Simulation summary

According to r2SCAN+rVV10, a free-standing Hf0.5Zr0.5O2 slab (parent phase: tetragonal P42/nmc, orientation: (100), cation layers: 8) (indexing basis (a, b, c) = (3.6, 3.6, 5.2) Å, interleaved Hf and Zr planes, ε_∥ = +1.5% (biaxial), both faces bare) (remark: not checked against measurements; the film left that phase as it relaxed, and what it became depends on the search) has an effective coordination number in cation layer 1 (counted from the surface, mean of both faces) of 5.5, an effective coordination number in cation layer 2 (counted from the surface, mean of both faces) of 6.4, an effective coordination number in cation layer 3 (counted from the surface, mean of both faces) of 6.1 and an effective coordination number in cation layer 4 (counted from the surface, mean of both faces) of 6.2.
At the r2SCAN+rVV10 level, a free-standing HfO2 slab (parent phase: tetragonal P42/nmc, orientation: (110), cation layers: 8) (indexed to lattice parameters 3.6, 3.6 and 5.2 Å, clean slab with relaxed in-plane lattice vectors, areas of the bulk-truncated slab) (remark: not checked against measurements) shows an effective coordination number in cation layer 1 (counted from the surface, mean of both faces) of 4.8, an effective coordination number in cation layer 2 (counted from the surface, mean of both faces) of 6.3, an effective coordination number in cation layer 3 (counted from the surface, mean of both faces) of 7.0 and an effective coordination number in cation layer 4 (counted from the surface, mean of both faces) of 7.0.
According to r2SCAN+rVV10, an antipolar o-ZrO2 (100) film (Pbca, freestanding, 6 cation layers thick) (both surfaces with 1 × (2 F in place of one O) per 27 Å² cell each, indexed to a 10.1 Å × 5.3 Å × 5.1 Å cell) (remark: not checked against measurements) has an effective coordination number in cation layer 1 (counted from the surface, mean of both faces) of 5.8, an effective coordination number in cation layer 2 (counted from the surface, mean of both faces) of 6.8 and an effective coordination number in cation layer 3 (counted from the surface, mean of both faces) of 6.9.
According to r2SCAN+rVV10, a free-standing (100) film of 4 cation layers cut from body-centred tetragonal (P42/mnm) AlN (indices in the a, b, c = 5.3, 5.3, 3.1 Å setting, adsorbate-free) (remark: not checked against measurements) has an effective coordination number in cation layer 1 (counted from the surface, mean of both faces) of 3.4 and an effective coordination number in cation layer 2 (counted from the surface, mean of both faces) of 3.9.
According to r2SCAN+rVV10, an isolated slab of 6 cation layers cleaved from bulk rutile TiO2 (P42/mnm) along the (101) plane (2×1 supercell, 3 H2O adsorbed on each surface per 50 Å² cell) (remark: not checked against measurements; sensitive to the arrangement of H) has an effective coordination number in cation layer 1 (counted from the face with the higher vacuum level) of 5.1, an effective coordination number in cation layer 2 (counted from the face with the higher vacuum level) of 5.8, an effective coordination number in cation layer 3 (counted from the face with the higher vacuum level) of 5.9, an effective coordination number in cation layer 4 (counted from the face with the higher vacuum level) of 5.9, an effective coordination number in cation layer 5 (counted from the face with the higher vacuum level) of 5.8 and an effective coordination number in cation layer 6 (counted from the face with the higher vacuum level) of 5.1.
According to r2SCAN+rVV10, a free-standing (111) film of 6 cation layers cut from cubic (fluorite, Fm-3m) CeO2 (bare) (remark: not checked against measurements) has an effective coordination number in cation layer 1 (counted from the surface, mean of both faces) of 7.0, an effective coordination number in cation layer 2 (counted from the surface, mean of both faces) of 8.0 and an effective coordination number in cation layer 3 (counted from the surface, mean of both faces) of 8.0.
According to r2SCAN+rVV10, an unsupported slab model of β-Ga2O3(-201) built from 6 cation layers of the C2/m crystal (indexing cell 12.2 × 3.0 × 5.8 Å, biaxial strain: +2%, adsorbates: none) (remark: not checked against measurements) has an effective coordination number in cation layer 1 (counted from the surface, mean of both faces) of 4.7, an effective coordination number in cation layer 2 (counted from the surface, mean of both faces) of 4.7 and an effective coordination number in cation layer 3 (counted from the surface, mean of both faces) of 4.9.
According to r2SCAN+rVV10, an unsupported w-GaN(11-20) film (P6_3mc, 10 cation layers) (adsorbate density 4 H2O/29 Å² on each face) (remark: not checked against measurements) has an effective coordination number in cation layer 1 (counted from the surface, mean of both faces) of 3.9, an effective coordination number in cation layer 2 (counted from the surface, mean of both faces) of 4.0, an effective coordination number in cation layer 3 (counted from the surface, mean of both faces) of 4.0, an effective coordination number in cation layer 4 (counted from the surface, mean of both faces) of 4.0 and an effective coordination number in cation layer 5 (counted from the surface, mean of both faces) of 4.0.